{"formula": "amorphous In-Ga-Zn oxide (In:Ga:Zn = 1:3:6)", "case": "O atom (bonded to 4 Zn; 2.88 Å from the defect) at an O vacancy holding two H (charge 0; as two H on metals; the missing O was bonded to 1 In, 1 Ga and 2 Zn; nearest metals Ga at 1.8 Å, Zn at 1.8 Å, Zn at 2.5 Å, In at 2.9 Å and Zn at 3.5 Å)", "xc": "HSE06 on r2SCAN geometries", "remark": "such values missed their lab check; a learned potential made the glass; includes a lasting rearrangement of the glass", "¹⁷O quadrupole coupling constant (C_Q) [MHz]": 1.56}
{"formula": "reduced-density amorphous InGaZnO₄ (ρ = 5.53 g cm⁻³)", "case": "O atom (bonded to 2 Ga and 1 Zn at 1.82 to 2.03 Å) (the higher in coupling of 2 such), defect-free quenched configuration #8", "xc": "HSE06 on r2SCAN geometries", "remark": "such values missed their lab check; a learned potential made the glass", "¹⁷O quadrupole coupling constant (C_Q) [MHz]": 5.52}
{"formula": "In-Ga-Zn oxide (amorphous, 1:3:2 metal atomic ratio)", "case": "O atom (bonded to 2 In and 1 Ga at 1.90 to 2.22 Å), defect-free quenched configuration #2", "xc": "HSE06 on r2SCAN geometries", "remark": "such values missed their lab check; a learned potential made the glass", "¹⁷O quadrupole coupling constant (C_Q) [MHz]": 5.41}
{"formula": "amorphous In-Zn mixed oxide with a molar In-to-Zn ratio of 5:1", "case": "O atom (of a hydroxyl; neighbours Zn at 2.01 Å (which has 4 O), In at 2.12 Å (5 O); H at 0.971 Å; 0.97 Å from the defect) at interstitial H (charge -1; as a hydroxyl; nearest metals Zn at 2.4 Å, Zn at 2.5 Å, In at 2.7 Å, In at 2.7 Å and In at 3.5 Å)", "xc": "HSE06 on r2SCAN geometries", "remark": "such values missed their lab check; a learned potential made the glass; it may ionize in a larger cell; metals trap two of the electrons, and in HSE06 such forms are almost never as stable as charge +1; includes a lasting rearrangement of the glass", "¹⁷O quadrupole coupling constant (C_Q) [MHz]": -6.68, "electric-field-gradient (EFG) asymmetry η": 0.53}
{"formula": "amorphous In-Ga-Zn oxide (In:Ga:Zn = 1:1:2)", "case": "O atom (bonded to 1 In and 2 Zn; 3.58 Å from the defect) at interstitial H (charge -1; as H on metal; nearest metals Ga at 1.6 Å, Zn at 1.9 Å, Zn at 2.3 Å, In at 3.0 Å and Zn at 3.2 Å)", "xc": "LAK on r2SCAN geometries", "remark": "such values missed their lab check; a learned potential made the glass; usually not the lowest form at this charge; includes a lasting rearrangement of the glass", "¹⁷O quadrupole coupling constant (C_Q) [MHz]": 3.29}
{"formula": "amorphous In-Ga mixed oxide with a molar In-to-Ga ratio of 2:1", "case": "O atom (bonded to 2 In and 2 Ga; 3.61 Å from the defect) at interstitial H (charge -1; as a hydroxyl; nearest metals Ga at 2.3 Å, In at 2.6 Å, Ga at 2.7 Å, In at 3.0 Å and Ga at 3.5 Å)", "xc": "LAK on r2SCAN geometries", "remark": "such values missed their lab check; a learned potential made the glass; it may ionize in a larger cell; metals trap two of the electrons, and in HSE06 such forms are almost never as stable as charge +1; includes a lasting rearrangement of the glass", "¹⁷O quadrupole coupling constant (C_Q) [MHz]": -3.59}
{"formula": "amorphous In-Ga-Zn oxide (In:Ga:Zn = 5:1:3)", "case": "O atom (bonded to 3 In and 1 Zn at 2.03 to 2.27 Å), defect-free, quenched sample 2", "xc": "r2SCAN with semicore states", "remark": "such values missed their lab check; a learned potential made the glass", "¹⁷O quadrupole coupling constant (C_Q) [MHz]": 3.79}
{"formula": "amorphous In-Ga-Zn oxide (In:Ga:Zn = 10:1:1)", "case": "O atom (bonded to 4 In; 3.96 Å from the defect) at an O vacancy (charge 0; the missing O was bonded to 4 In; nearest metals In at 1.7 Å, In at 2.3 Å, In at 2.6 Å, In at 2.7 Å and Ga at 3.4 Å)", "xc": "r2SCAN", "remark": "such values missed their lab check; a learned potential made the glass; it may ionize in a larger cell; the sign means little, as η is near 1", "¹⁷O quadrupole coupling constant (C_Q) [MHz]": 2.40, "electric-field-gradient (EFG) asymmetry η": 0.90}
{"formula": "In-Ga-Zn oxide (amorphous, 3:1:2 metal atomic ratio)", "case": "O atom (bonded to 1 In and 3 Zn at 2.01 to 2.11 Å), defect-free quenched configuration #6", "xc": "LAK on r2SCAN geometries", "remark": "such values missed their lab check; a learned potential made the glass", "¹⁷O quadrupole coupling constant (C_Q) [MHz]": -1.88}
{"formula": "In-Ga-Zn oxide (amorphous, 1:2:1 metal atomic ratio)", "case": "O atom (bonded to 1 In and 2 Ga at 1.83 to 2.06 Å), defect-free quenched configuration #1", "xc": "r2SCAN with semicore states", "remark": "such values missed their lab check; a learned potential made the glass", "¹⁷O quadrupole coupling constant (C_Q) [MHz]": 5.76}
{"formula": "amorphous In-Ga-Zn oxide (In:Ga:Zn = 2:1:1)", "case": "O atom (bonded to 1 Ga and 2 Zn at 1.76 to 1.93 Å), defect-free, quenched sample 7", "xc": "HSE06 on r2SCAN geometries", "remark": "such values missed their lab check; a learned potential made the glass", "¹⁷O quadrupole coupling constant (C_Q) [MHz]": 4.89}
{"formula": "amorphous In-Zn oxide (In:Zn = 1:3)", "case": "O atom (bonded to 1 In and 3 Zn; 3.15 Å from the defect) at an O vacancy holding one H (charge +1; as H on metal; the missing O was bonded to 2 In and 2 Zn; nearest metals In at 2.1 Å, Zn at 2.2 Å, In at 2.5 Å, Zn at 2.7 Å and Zn at 2.7 Å)", "xc": "r2SCAN", "remark": "such values missed their lab check; a learned potential made the glass", "¹⁷O quadrupole coupling constant (C_Q) [MHz]": 3.40, "electric-field-gradient (EFG) asymmetry η": 0.42}